Computed values

| Crystal | Space group | System | Functional | Result |
|---|---|---|---|---|
| TlTeS2 | C2/m | - | PBE | density 6.03 g/cm³; energy above competing phases 39 meV/atom; cohesive energy 2.76 eV/atom; states at Fermi level 0.03 per eV per atom |
| Cr5Ir2Si | Pmm2 | - | PBE | density 11.14 g/cm³; cohesive energy 5.14 eV/atom; states at Fermi level 1.04 per eV per atom |
| NbBa2TlO6 | Fm-3m | - | PBE | density 7.21 g/cm³; energy above competing phases 6 meV/atom; cohesive energy 5.48 eV/atom |
| Ni3Rb4Cl10 | I4/mmm | - | r2SCAN | density 3.48 g/cm³; energy above competing phases 35 meV/atom; cohesive energy 3.38 eV/atom |
| Zn2BaSb2 | P-3m1 | no spin | r2SCAN | density 5.84 g/cm³; cohesive energy 2.64 eV/atom; states at Fermi level 0.02 per eV per atom |
| ScTaNi2Si2 | Pmn21 | - | r2SCAN | density 7.99 g/cm³; energy above competing phases 21 meV/atom; cohesive energy 5.90 eV/atom; states at Fermi level 0.12 per eV per atom |
| vacancy-ordered double perovskite SnCs2Br6 | - | - | r2SCAN | density 4.33 g/cm³; cohesive energy 2.85 eV/atom |
| Au3KSe2 | C2/m | - | r2SCAN | density 7.67 g/cm³; cohesive energy 3.13 eV/atom |